According to r2SCAN+rVV10, Al$_{0.67}$Sc$_{0.33}$N (wurtzite), Ge content 12.5% of cation sites, compensating cation vacancies 4.17% of cation sites (relaxed lattice parameters and positions (zero stress), one Al$_{24}$Sc$_{16}$Ge$_6$N$_{48}$ SQS, no configurational averaging) has an average Bader charge of Al of 2.49 e, an average Bader charge of Sc of 1.89 e, an average Bader charge of Ge of 2.05 e and an average Bader charge of N of -2.13 e. According to ωB97M-V/SMD//B3LYP-D4, the transformation of CH$_3$COOH + SiF$_3$(NHSiH$_3$) into SiF$_3$(OC(O)(CH$_3$)) + SiH$_3$(NH$_2$) with H2O as the solvent (1 M undissociated species in pure water, implicit solvent only) (remark: checked against only a few measurements) has a Δ$_r$G(25 °C) of 9.4 kJ mol⁻¹ and an E$_{el}$(products) − E$_{el}$(reactants) of 10.5 kJ mol⁻¹.